{"formula": "anatase polymorph of TiO2 with 2 Ga and 2 Sb incorporated substitutionally at Ti sites for every 8 formula units", "case": "minimum-energy configuration among those examined, symmetry P2, at zero applied stress, ideal anatase axes ordered a ≤ b", "xc": "PBEsol on r2SCAN+rVV10 geometries", "remark": "not checked against measurements", "mean Born effective charge of Sb along a [e]": 5.71, "mean Born effective charge of Sb along b [e]": 5.71, "mean Born effective charge of Sb along c [e]": 4.80, "mean Born effective charge of Ti along a [e]": 5.30, "mean Born effective charge of Ti along b [e]": 5.30, "mean Born effective charge of Ti along c [e]": 5.26}
{"formula": "amorphous oxide with a metal composition of In:Ga:Zn = 1:4:1", "case": "Ga atom (bonded to 4 O; 2.34 Å from the defect) at an O vacancy holding one H (charge -1; as H on metal; the missing O was bonded to 3 Ga; nearest metals Ga at 1.5 Å, Ga at 1.6 Å, Ga at 2.1 Å, Ga at 2.7 Å and Ga at 3.4 Å)", "xc": "DFT-r2SCAN", "remark": "such values missed their lab check; a learned potential made the glass; metals trap two of the electrons, and in HSE06 such forms are almost never as stable as charge +1", "quadrupole coupling C_Q of ⁷¹Ga [MHz]": -20.2, "field-gradient asymmetry η": 0.51}
{"formula": "β-Si3N4(0001) with 6.0 OH and 6.0 NH per nm²", "case": "reaction N-H* + RuO4 → N-RuO3(OH)*, 1.50 nm² cell, gas at 10 Pa", "xc": "transition-state theory on HSE06-D3(BJ)//r2SCAN+rVV10", "remark": "r2SCAN+rVV10 missed its lab check on sticking probabilities; a lower path may exist; its electronic state is in doubt; the product can fall back, so it assumes a further step that takes 1 s; the slab has a lower form; with estimated vibrations", "log10 of the net rate per site in s⁻¹, ignoring competing reactions (150 °C)": -31.6, "log10 of the net rate per site in s⁻¹, ignoring competing reactions (250 °C)": -27.9, "log10 of the net rate per site in s⁻¹, ignoring competing reactions (350 °C)": -25.4, "log10 of the net rate per site in s⁻¹, ignoring competing reactions (450 °C)": -23.5}
{"formula": "clean Ge(111)-2×2 with adatoms", "case": "reaction SiH3CH3(g) → SiH2CH3* + H* (dissociative adsorption; SiH2CH3 goes to the Ge rest atom and H to the Ge adatom) at an adatom and the nearest rest atom (bare Ge and bare Ge), 1.66 nm² cell", "xc": "r2SCAN+rVV10", "Si-Ge distance at the transition state (a bond that the reaction forms) [Å]": 2.68, "H-Ge distance at the transition state (a bond that the reaction forms) [Å]": 1.89, "Si-H distance at the transition state (a bond that the reaction breaks) [Å]": 1.75, "lower bound on the transition state's imaginary frequency [cm-1]": 293}
{"formula": "gaseous SnH2F", "case": "name: fluorodihydridotin", "xc": "ωB97X-D3(BJ)", "Hirshfeld charge on the Sn atom [e]": 0.46, "Hirshfeld charge on each H atom [e]": -0.07, "Hirshfeld charge on the F atom [e]": -0.32, "Hirshfeld spin population on the Sn atom": 0.75, "Hirshfeld spin population on each H atom": 0.10, "Hirshfeld spin population on the F atom": 0.06}
{"formula": "InGaZnO4 in the amorphous state", "case": "O atom (neighbours Zn at 1.98 Å (which has 4 O), In at 2.19 Å (6 O), In at 2.23 Å (5 O), In at 2.24 Å (6 O); 2.63 Å from the defect) at an O vacancy holding one H (charge +1; as H on metal; the missing O was bonded to 2 In and 2 Zn; nearest metals Zn at 1.9 Å, In at 2.0 Å, In at 2.4 Å, Zn at 2.5 Å and Zn at 3.8 Å)", "xc": "LAK on r2SCAN geometries", "remark": "such values missed their lab check; a learned potential made the glass", "quadrupole coupling C_Q of ¹⁷O [MHz]": -1.56, "field-gradient asymmetry η": 0.64}
{"formula": "Ga2O3 in the amorphous state", "case": "O atom (bonded to 3 Ga; 3.05 Å from the defect) at an O vacancy (charge +2; the missing O was bonded to 3 Ga; nearest metals Ga at 1.9 Å, Ga at 2.1 Å, Ga at 2.3 Å, Ga at 3.0 Å and Ga at 3.1 Å)", "xc": "DFT-r2SCAN", "remark": "such values missed their lab check; a learned potential made the glass; includes a lasting rearrangement of the glass", "quadrupole coupling C_Q of ¹⁷O [MHz]": 6.25, "field-gradient asymmetry η": 0.40}
{"formula": "4H-silicon carbide", "case": "Rh interstitial defect (Rh_i), N↑ − N↓ equivalent to 2 μB at q = +1 and 1 μB at q = 0, higher-lying local minimum at q = 0", "xc": "HISS", "remark": "the spin is unsure; this method missed its lab check", "transition level above valence band (+1/0) [eV]": 1.87, "transition level below conduction band (+1/0) [eV]": 1.81}
{"formula": "free-standing (100) slab of polar orthorhombic (Pca21) HfO2 with 6 cation layers", "case": "bulk P along [001], NH-substituted surfaces (1 O replaced per 25 Å² on each)", "xc": "r2SCAN+rVV10", "remark": "not checked against measurements", "mean bond length of NH bound to 2 cations (at the surface) [Å]": 2.10, "mean Bader charge of NH bound to 2 cations (at the surface) [e]": -1.16, "mean bond length of O bound to 2 cations (at the surface) [Å]": 2.00, "mean Bader charge of O bound to 2 cations (at the surface) [e]": -1.28, "mean bond length of O bound to 3 cations (at the surface) [Å]": 2.06, "mean Bader charge of O bound to 3 cations (at the surface) [e]": -1.30}
{"formula": "amorphous oxide with a metal composition of In:Ga:Zn = 2:2:1", "case": "In atom (bonded to 6 O; 2.75 Å from the defect) at interstitial H (charge +1; as a hydroxyl; nearest metals In at 2.5 Å, In at 2.7 Å, In at 2.7 Å, In at 2.7 Å and Zn at 2.7 Å)", "xc": "DFT-r2SCAN", "remark": "not checked against measurements; a learned potential made the glass; includes a lasting rearrangement of the glass; without the cell's charged background, about 0.2 eV higher per unit of positive charge; with the core hole its sign may differ", "initial-state In 1s binding-energy shift (relative to its element's mean in the defect-free film) [eV]": -0.05, "initial-state In 1s binding-energy shift (relative to the same atom without the defect) [eV]": 0.12}
{"formula": "interstitial H near the Si0.75Ge0.25/Si(001) heterointerface, Si0.75Ge0.25 coherent with the Si substrate", "case": "4.1 Å from interface 1 into the Si, q = +1: bonded to 2 Si, q = -1: bonded to 1 Si", "xc": "DFT-HSE06", "remark": "one site in one model; shallow levels aren't counted; its depth differs with its charge", "stable charge with the Fermi level at the VBM of Si0.75Ge0.25 [e]": 1, "stable charge with the Fermi level at the CBM of Si0.75Ge0.25 [e]": -1}
{"formula": "cubic niobium", "sg": "Im-3m, #229", "case": "sheared along [-1-11] on (123), cell otherwise free to relax", "xc": "DFT-r2SCAN", "remark": "the structure may change to another form before the highest stress", "true shear stress (at 2.4% shear strain) [GPa]": 0.17, "true shear stress (at 3.5% shear strain) [GPa]": 0.33, "true shear stress (at 5.2% shear strain) [GPa]": 0.92, "true shear stress (at 7% shear strain) [GPa]": 1.64, "true shear stress (at 10.5% shear strain) [GPa]": 3.28, "true shear stress (at 14% shear strain) [GPa]": 4.75}
{"formula": "amorphous oxide with a metal composition of In:Ga:Zn = 1:2:1", "case": "O atom (of a hydroxyl; neighbours Zn at 2.03 Å (which has 4 O), Zn at 2.05 Å (4 O), Zn at 2.17 Å (3 O); H at 0.966 Å; 0.97 Å from the defect) at an O vacancy holding two H (charge +2; as one H on metal and a hydroxyl; the missing O was bonded to 1 In, 2 Ga and 1 Zn; nearest metals Zn at 1.8 Å, In at 2.0 Å, Ga at 2.4 Å, Ga at 2.8 Å and Ga at 3.2 Å)", "xc": "LAK on r2SCAN geometries", "remark": "such values missed their lab check; a learned potential made the glass; includes a lasting rearrangement of the glass", "quadrupole coupling C_Q of ¹⁷O [MHz]": -7.13, "field-gradient asymmetry η": 0.23}
{"formula": "zinc blende gallium arsenide", "sg": "F-43m, #216", "case": "Fe interstitial defect (Fe_i), charge state 0, 2 unpaired spins, defect concentration 1e20 cm⁻³", "xc": "r2SCAN + T-matrix and Boltzmann transport", "remark": "this method missed its lab check; leaves out scattering by the defect's spin or reorientation", "mean phonon-defect scattering rate (0.5 THz) [ns⁻¹]": 0.033, "mean phonon-defect scattering rate (1 THz) [ns⁻¹]": 0.70, "mean phonon-defect scattering rate (1.5 THz) [ns⁻¹]": 6.8, "mean phonon-defect scattering rate (2 THz) [ns⁻¹]": 51, "mean phonon-defect scattering rate (3 THz) [ns⁻¹]": 44, "mean phonon-defect scattering rate (4 THz) [ns⁻¹]": 11}
{"formula": "wurtzite GaN", "sg": "P63mc", "case": "Si on Ga's site next to interstitial H, in its lowest form at each charge", "xc": "DFT-HSE06", "remark": "the pair may not be bound; not checked against measurements", "change in formation energy at a hydrostatic volume change of -1.5% (charge +2, Fermi level at the valence band top) [meV]": 47, "change in formation energy at a hydrostatic volume change of +1.5% (charge +2, Fermi level at the valence band top) [meV]": -47, "change in formation energy at -2% biaxial strain in the (001) plane (charge +2, Fermi level at the valence band top) [meV]": 153, "change in formation energy at +2% biaxial strain in the (001) plane (charge +2, Fermi level at the valence band top) [meV]": 132, "change in formation energy at -1% strain under uniaxial stress along [100] in the most favourable orientation (charge +2, Fermi level at the valence band top) [meV]": 95, "change in formation energy at +1% strain under uniaxial stress along [100] in the most favourable orientation (charge +2, Fermi level at the valence band top) [meV]": 45}
{"formula": "a-SiO2 with 4.1 Si-CH3 groups/nm²", "case": "etch step (*O)3Si(CH3) + HF(g) + HF(g) → (*O)2SiF(CH3) + *OH + HF(g) (HF breaking the Si-O back bond, with a second HF as the proton's relay), initial coordination shell of the reacting Si: 3 O at 1.61, 1.64 and 1.66 Å plus 1 C at 1.84 Å, scissile bond 1.66 Å, supercell area 1.45 nm²", "xc": "rev-vdW-DF2//r2SCAN+rVV10", "remark": "not checked against measurements; may include the release of crowding strain; one patch of a glass that a learned potential made; one site of one small amorphous model", "reaction energy (from the separated reactants to the separated products) [eV]": -1.61, "reaction energy (from the separated reactants to the adsorbed products, before desorption) [eV]": -1.94}